Simulation summary

When the reaction Si-H* + RuO4 → Si-(RuO4·H)* on 4H-SiC(0001) surface with each outermost Si atom capped by a single H (0.98 nm² supercell, gas pressure 10 Pa) is calculated with transition-state theory on HSE06-D3(BJ)//r²SCAN+rVV10 (remark: r2SCAN+rVV10 missed its lab check on sticking probabilities; on the hexagonally stacked one of this polytype's two terraces; with estimated vibrations), the Arrhenius activation energy of the reaction from the adsorbed state at 250 °C is 0.40 eV, the log10 of the rate constant from the adsorbed state in s⁻¹ at 250 °C is 8.2, the log10(k_rev/s⁻¹) at 250 °C is -22.9 and the log10 of the reactive sticking probability at 250 °C is -3.9.

We ran rev-vdW-DF2//r²SCAN+rVV10 on the reaction MoOCl(μ-O)* + H2 → MoHO(μ-O)* + HCl on Si(100)-(2×1), with one H on each dimer atom, carrying the product of Si-H* + MoO2Cl2 → Si-MoO2Cl* + HCl (with one of its O inserted into a bond of the surface) (1.18 nm² cell) (remark: not checked against measurements; a barrierless path may exist; a lower path may exist; a spin crossing wasn't calculated; the precursor's own reaction is doubtful) and found that its activation barrier from the adsorbed state is 1.38 eV.

When the reaction HfCp(NMe2)3 → Hf(C5H5)(NMe2)2* + NMe2* (HfCp(NMe2)3 = (cyclopentadienyl)tris(dimethylamido)hafnium) at a full inhibitor layer of butyltrihydroxysilane (bound by Si(nBu)(OH)3 → SiC4H11O3* + ½ H2; 5.1 per nm²) on clean Ru(0001) surface (1.57 nm² supercell, gas pressure 10 Pa) is calculated with transition-state theory on r²SCAN+rVV10 (remark: not checked against measurements; a surface atom is drawn up, over an unknown barrier; from a constrained structure, not a true saddle; the final products' energy is unknown; with estimated vibrations), the log10(net TOF / s⁻¹) at 150 °C, without competing reactions is -69.3, the log10(net TOF / s⁻¹) at 250 °C, without competing reactions is -57.4 and the log10(net TOF / s⁻¹) at 350 °C, without competing reactions is -49.3.

When MoO2Cl2 adsorbed on a full inhibitor layer of butylsilane (bound by SiH3(nBu) + H* → SiC4H11* + H2; 2.7 per nm²) on a-Al2O3 with an OH site density of 7.2 sites/nm² (surface cell area 1.11 nm²) is calculated with transition-state theory on r²SCAN+rVV10 (remark: not checked against measurements; one patch of a glass that a learned potential made; the slab has a lower form; with estimated vibrations), the Arrhenius parameter Ea of molecular desorption at 400 °C is 0.76 eV, the log₁₀ of the Arrhenius prefactor for desorption of the intact molecule, in s⁻¹, at 400 °C is 18.2, the base-10 logarithm of the rate constant for desorption of the intact molecule in s⁻¹ at 250 °C is 10.8 and the base-10 logarithm of the rate constant for desorption of the intact molecule in s⁻¹ at 400 °C is 12.5.

When the reaction O-H* + MoF6 → O-MoF5* + HF on aminated monoclinic HfO2(001) with 3.8 × 10¹⁴ cm⁻² bridging NH2 and 3.8 × 10¹⁴ cm⁻² bridging OH (1.06 nm² supercell, gas pressure 10 Pa) is calculated with transition-state theory on HSE06-D3(BJ)//r²SCAN+rVV10 (remark: r2SCAN+rVV10 missed its lab check on sticking probabilities; a lower path may exist; includes a surface proton's move; the slab has a lower form), the Arrhenius activation energy of the reaction from the adsorbed state at 250 °C is 0.82 eV and the log10 of the rate constant from the adsorbed state in s⁻¹ at 250 °C is 5.4.

We ran transition-state theory on rev-vdW-DF2//r²SCAN+rVV10 on the reaction Mo(MeCp)(CO)2(NO) → O* + C8H7MoNO2* (Mo(MeCp)(CO)2(NO) = dicarbonyl(methylcyclopentadienyl)(nitrosyl)molybdenum) at a full inhibitor layer of aniline (bound by aniline → C6H6N* + ½ H2; 4.5 per nm²) on pristine TiN(100) (1.78 nm² supercell, gas pressure 10 Pa) (remark: not checked against measurements; from a constrained structure, not a true saddle; with estimated vibrations) and found that its log10 of the reactive sticking probability at 250 °C is -42.0.

We ran transition-state theory on optB88-vdW//r²SCAN+rVV10 on dicarbonyl(cyclopentadienyl)(ethyl)ruthenium adsorbed on a full inhibitor layer of aniline (bound by aniline → C6H6N* + ½ H2; 5.4 per nm²), less one molecule per cell, on clean Cu(111) surface (surface cell area 1.48 nm²) (remark: not checked against measurements; with estimated vibrations) and found that its base-10 logarithm of the rate constant for desorption of the intact molecule in s⁻¹ at 150 °C is 10.3, its base-10 logarithm of the rate constant for desorption of the intact molecule in s⁻¹ at 250 °C is 11.8 and its base-10 logarithm of the rate constant for desorption of the intact molecule in s⁻¹ at 350 °C is 12.8.

We ran transition-state theory on r²SCAN+rVV10 on the reaction Cl* + MoF6 → F* + MoF5Cl on Cl/NH-terminated β-Si3N4(0001) (6.0 Cl nm⁻², 6.0 NH nm⁻²) (1.50 nm² supercell, gas pressure 10 Pa) (remark: this method missed its lab check on sticking probabilities; with estimated vibrations) and found that its log10 of the prefactor of the reaction from the adsorbed state in s⁻¹ at 250 °C is 10.9 and its log10 of the rate constant from the adsorbed state in s⁻¹ at 250 °C is -5.4.

We ran transition-state theory on r²SCAN+rVV10 on the reaction Mo(NMe2)3* + H2 → MoH(NMe2)2* + HNMe2 (with further changes of bonds) on hydroxylated monoclinic ZrO2(-111), with 4.5 bridging OH per nm², carrying the product of O-H* + Mo(NMe2)4 → O-Mo(NMe2)3* + HNMe2 (1.33 nm² supercell, gas pressure 10 Pa) (remark: not checked against measurements; a structure isn't fully relaxed; other bonds change too; the precursor's own reaction is doubtful) and found that its −kB d ln k_des/d(1/T) of the gaseous product at 250 °C is 0.57 eV, its log10 of the frequency factor for desorption of the gaseous product in s⁻¹ at 250 °C is 17.6 and its log10 of the rate coefficient for desorption of the gaseous product in s⁻¹ at 250 °C is 12.1.

When the reaction O-H* + RuCpEt(CO)2 → O-RuEt(CO)2* + CpH (RuCpEt(CO)2 = dicarbonyl(cyclopentadienyl)(ethyl)ruthenium) at a full inhibitor layer of bis(dimethylamino)dimethylsilane (bound by SiMe2(NMe2)2 + H* → SiC4H12N* + C2H7N; 2.1 per nm²) on a-SiO2 with an OH site density of 4.1 sites/nm² (surface cell area 1.45 nm²) is calculated with r²SCAN+rVV10 (remark: an unconfirmed saddle; one patch of a glass that a learned potential made; the slab has a lower form), the reacting H···C separation at the transition state is 1.25 Å, the reacting Ru···O separation at the transition state is 2.28 Å, the reacting O···H separation at the transition state is 1.37 Å, the reacting Ru-C distance at the transition state, shortest of 5 is 2.36 Å and the longest reacting Ru–C distance at the TS (of 5) is 3.02 Å.

We ran RPBE//r²SCAN+rVV10 on the reaction Hf(NMe2)4 → C8H23HfN4* + H* (by C-H scission; Hf(NMe2)4 = tetrakis(dimethylamido)hafnium) on pristine RuO2(110) (surface cell area 1.18 nm²) (remark: not checked against measurements; its electronic state is in doubt; r2SCAN+rVV10's magnetism here may be an artefact) and found that its reaction energy before product desorption, relative to the separated reactants is -0.30 eV.

When the reaction Mo(cht)(CO)3 → C10H7MoO3* + H* (by C-H scission; Mo(cht)(CO)3 = tricarbonyl(cycloheptatriene)molybdenum) at a full inhibitor layer of pyridine (bound by pyridine → C5H4N* + ½ H2; 4.7 per nm²) on clean W(110) surface (1.48 nm² supercell, gas pressure 10 Pa) is calculated with transition-state theory on optB88-vdW//r²SCAN+rVV10 (remark: not checked against measurements; a product has no bond to the surface, and might desorb; the inhibitors move aside, over an unknown barrier; the reference layer relaxed to a lower form; with estimated vibrations), the log10(net TOF / s⁻¹) at 150 °C, without competing reactions is -28.6, the log10(net TOF / s⁻¹) at 250 °C, without competing reactions is -24.1 and the log10(net TOF / s⁻¹) at 350 °C, without competing reactions is -20.9.

When the reaction Ru(EtCp)2 → Ru(EtCp)* + EtCp* (Ru(EtCp)2 = bis(ethylcyclopentadienyl)ruthenium) at a full inhibitor layer of aniline (bound by aniline → C6H6N* + H*; 2.7 per nm²), less one molecule per cell, on bare NiSi(010) surface, indexed in Pnma with b as the shortest axis (surface cell area 1.13 nm²) is calculated with rev-vdW-DF2//r²SCAN+rVV10 (remark: not checked against measurements; the slab has a lower form), the reaction energy before product desorption, relative to the separated reactants is -1.36 eV.

We ran rev-vdW-DF2//r²SCAN+rVV10 on the reaction O-H* + MoO2Cl2 → O-MoO2Cl* + HCl at a full inhibitor layer of ethanol (bound by EtOH + OH* → C2H5O* + H2O; 3.4 per nm²), less one molecule per cell, on a-MoO3 surface (4.1 OH nm⁻²) representing the native oxide of molybdenum (surface cell area 1.46 nm²) (remark: not checked against measurements; from a constrained structure, not a true saddle; one patch of a glass that a learned potential made) and found that its transition-state energy relative to the separated reactants is 0.02 eV, its activation barrier from the adsorbed state is 0.72 eV and its inhibitor-induced shift in transition-state energy (inhibited minus uninhibited surface, each at its best site) is -0.14 eV.

When the reaction Ru(EtCp)2 → C14H17Ru* + H* (by C-H scission; Ru(EtCp)2 = bis(ethylcyclopentadienyl)ruthenium) on clean Ir(111) surface (surface cell area 1.02 nm²) is calculated with rev-vdW-DF2//r²SCAN+rVV10 (remark: r2SCAN+rVV10 missed its lab check on barriers; a higher saddle may lie on the way; crowded by its periodic images), the transition-state energy relative to the separated reactants is -1.54 eV.

When the reaction [O]* + Mo(CO)6 → [O]Mo(CO)5* + CO at a full inhibitor layer of acetic acid (bound by AcOH → C2H3O* + O* + ½ H2; 3.9 per nm²) on clean Mo(110) surface (1.54 nm² supercell, gas pressure 10 Pa) is calculated with transition-state theory on optB88-vdW//r²SCAN+rVV10 (remark: not checked against measurements; from a constrained structure, not a true saddle; the top may be a constrained point on the way into the layer; with estimated vibrations), the Arrhenius activation energy of the reaction from the adsorbed state at 250 °C is 1.02 eV, the log10 of the rate constant from the adsorbed state in s⁻¹ at 250 °C is -0.9, the log10(k_rev/s⁻¹) at 250 °C is 2.8 and the log10 of the reactive sticking probability at 250 °C is -11.8.

We ran transition-state theory on r²SCAN+rVV10 on the reaction [C4H9O3P]H* + MoCl5 → [C4H9O3P]MoCl4* + HCl at a full inhibitor layer of butylphosphonic acid (bound by BuPO3H2 + OH* → PC4H10O3* + H2O; 4.7 per nm²) on a-Ta2O5 with an OH site density of 4.7 sites/nm² (1.27 nm² supercell, gas pressure 10 Pa) (remark: not checked against measurements; an unconfirmed saddle; one patch of a glass that a learned potential made; the slab has a lower form; with estimated vibrations) and found that its log10 of the prefactor of the reaction from the adsorbed state in s⁻¹ at 400 °C is 12.4.

We ran rev-vdW-DF2//r²SCAN+rVV10 on the reaction Mo(CO)3(cht·H)* + H2 → MoH(CO)3(cht·H)* + H* (with that H on an atom that held the fragment) on amorphous WO3 with 4.1 OH per nm² (a model of tungsten's native oxide), carrying the product of O-H* + Mo(cht)(CO)3 → O-Mo(CO)3(cht·H)* (surface cell area 1.46 nm²) (remark: not checked against measurements; a lower path may exist; an unconfirmed saddle; one patch of a glass that a learned potential made; the precursor's own reaction is doubtful) and found that its activation barrier from the adsorbed state is 1.12 eV and its transition-state energy relative to the separated reactants is 1.02 eV.

When the reaction C6H11O* + H2O → C6H12O + OH* at a full inhibitor layer of 3-hexyne (bound by hexyne + H* → C6H11*; 2.8 per nm²) on wurtzite-structure (B4) CoO(0001) with 5.7 bridging OH per nm², standing in for the native oxide of cobalt (1.40 nm² supercell, gas pressure 10 Pa) is calculated with transition-state theory on optB88-vdW//r²SCAN+rVV10 (remark: r2SCAN+rVV10 missed its lab check on layers' densities and losses; a higher saddle may lie on the way; includes a rearrangement of the surface; the top comes before the co-reactant splits; this method nearly closes the oxide's gap), the Arrhenius activation energy of the reaction from the adsorbed state at 250 °C is 1.36 eV and the log10 of the rate constant from the adsorbed state in s⁻¹ at 250 °C is 0.3.

We ran transition-state theory on HSE06-D3(BJ)//r²SCAN+rVV10 (no better than guessing on published processes) on the initial uptake of bis(ethylcyclopentadienyl)ruthenium with no inhibitor on Si0.5Ge0.5(100), with OH on each dimer's Si and H on its Ge, on alternate sides of the row versus methylated amorphous SiO2 (a model of SiOCH), with 2.8 Si-CH3 and 1.4 OH per nm² (precursor pressure at the surface 10 Pa) (remark: r2SCAN+rVV10 missed its lab check on sticking probabilities; first steps on ideal surfaces, not a film's selectivity; one patch of a glass that a learned potential made; the limits are for a further step that takes 1 s or no time; the slab may have a lower form; this approach missed its lab check on selectivity; uptake on SiOCH may be too high; uptake on hydroxylated SiGe may be too high) and found that its lower limit of log10 of the uptake rate on hydroxylated SiGe over that on SiOCH (150 °C) is -0.4 and its upper limit of log10 of the uptake rate on hydroxylated SiGe over that on SiOCH (150 °C) is 2.9.

When the reaction MoO2Cl2 → MoOCl* + O* + Cl* (in which further bonds part too) on uncovered WC(0001) terminated by W (surface cell area 0.88 nm²) is calculated with r²SCAN+rVV10 (remark: this method missed its lab check on barriers; a lower path may exist; a structure isn't fully relaxed; other bonds change too), the transition-state energy relative to the separated reactants is -3.18 eV.

When the reaction PH2(tBu) → PH(tBu)* + H* (PH2(tBu) = (tert-butyl)phosphine) on Si0.5Ge0.5(100)-(2×1), with one Cl on each dimer atom (1.22 nm² cell) is calculated with r²SCAN+rVV10 (remark: this method missed its lab check on barriers; a lower, reacted state exists; one random arrangement of the alloy), the activation barrier from the adsorbed state is 1.08 eV.